{"compound": "C interstitial at the asymmetric 70° (10 -6 -4 1)/(8 -6 -2 -9) grain boundary in hcp Ru", "system": "site ranked 39 of 94 from the most stable by a learned potential, 0.99 solute atoms per nm²", "method": "r²SCAN", "minimum C–Ru separation [Å]": 1.98, "Bader-analysis charge state of the carbon solute (negative = electrons gained) [e]": -0.82, "C solute Voronoi volume [Å³]": 10.0}
{"compound": "RuAl (CsCl structure) Σ3 (111)[1-10] STGB containing interstitial C", "system": "6.49 solute atoms per nm²", "method": "r²SCAN", "remark": "the solute's site lies off the boundary plane; the solute changed the boundary's structure", "minimum C–Ru separation [Å]": 1.97, "minimum C–Al separation [Å]": 2.01, "Bader-analysis charge state of the carbon solute (negative = electrons gained) [e]": -1.51, "Δδ_n (normal expansion, relative to clean GB) [Å]": 0.39}